First-principles data

Within DD-PBE0 on HSE06 geometries, an Ir-on-Ga substitution in InGaZnO4 (IGZO) (space group P2/m, no. 10) (Ga and Zn ordered in rows, charge +3, spin 1/2, about Cs symmetry, nucleus: Ir with 5 O at 1.79 to 2.04 Å, part of the defect and with the most spin) (remark: transition-metal guests' couplings missed their lab check; the orbital term is left out, and may be large; the isotropic part lacks core polarization) is found to have an axial ¹⁹³Ir hyperfine coupling b (A∥ = a + 2b) of -18.7 MHz.